Computed values

Fe5Pt3Ni2 in P4/mmm, +0.75% uniaxial strain along [100] | PBEsol | total magnetic moment per atom 1.61 Bohr magnetons per atom
MgMnSe2 in P-4m2, at 1 GPa | PBE+U | largest atomic spin magnetic moment 4.514 Bohr magnetons
RuCoSi4 in R-3m, under 6 GPa pressure | MS2 | calculated electronic band gap 0.00 eV
Co2PtNi in Cmmm | PBE | near-Fermi-level density of states (DOS, window half-width ≈ 0.2 eV) 1.060 states/eV per atom | average Fermi velocity 3.293 10⁵ m/s | spin polarization around the Fermi energy -67.80 % | largest atomic spin magnetic moment 1.730 Bohr magnetons
GaAl4P5 in I-4 | GFN1-xTB (tight binding) | V/N 21.6 A^3/atom
Mn2NiAuSb2 in R3m, at 2 GPa | PET-OMat-S (machine-learned potential) | V/N 19.3 A^3/atom
TiTaRuCo in Pmmm | PET-OMat-S (machine-learned potential) | G_VRH 71.79 GPa | Hill-averaged Young's modulus 193.0 GPa | isotropic Poisson ratio (VRH) 0.344 | longitudinal acoustic velocity (polycrystalline average) 5.259 km/s | transverse acoustic velocity vT in polycrystalline form 2.562 km/s | Debye temperature ΘD from the average sound velocity 349.4 K
Ca2BiTaO6 in P4/mmm | TPSS (remark: doubtful) | near-Fermi-level density of states (DOS, window half-width ≈ 0.2 eV) 0.107 states/eV per atom
Cd2Ta2O7 in Fd-3m, +1.5% biaxial strain in the (110) plane | SevenNet-l3i5 (machine-learned potential) | total energy per atom referenced to zero strain 5.234 meV/atom | mean biaxial stress (tension positive) 4.184 GPa
Sr2PtSO6 in I4/m | PBE | calculated density 6.755 g/cm^3 | mean nearest-neighbour distance 1.936 Å | a 5.155 Å | unit cell dimension c 9.220 Å | average S-site bond length (6 nearest neighbors) 1.723 Å
Cu3S2 in P4mm | r2SCAN | calculated density 5.592 g/cm^3 | mean nearest-neighbour distance 2.294 Å | a 3.701 Å | unit cell dimension c 5.523 Å | average distance from the S site to its first coordination shell 2.437 Å
Sr2ZrTiO6 in Pmm2 | vdW-DF-cx | calculated electronic band gap 2.54 eV
K2SbNbO6 in Pm | PBEsol (remark: doubtful: it relaxed to a cell whose proportions differ from the given one's by over 8%) | bulk modulus 153 GPa
HfTiS4 in Pc | PBE | formation energy from the elements -1.29 eV per atom
Al2PBi in R3m | PBEsol (remark: doubtful) | near-Fermi-level density of states (DOS, window half-width ≈ 0.2 eV) 0.054 states/eV per atom
MoWO6 in P4mm, (110) in-plane biaxial strain of +2.4% | PBEsol | mean biaxial stress (tension positive) 7.969 GPa